Calculated properties

Compound, Symmetry, Case, Theory, Remark, Result
SnSiGe₂, P-4m2, "biaxial ε_∥ = -1.5%, (001) plane", r2SCAN meta-GGA, -, ε_⊥ (normal to the (001) plane) 1.123 %
In₂Ga₂AsP₃, R3m, at a pressure of 1 GPa, r2SCAN meta-GGA, without LO-TO splitting, top zone-centre optical mode 477 1/cm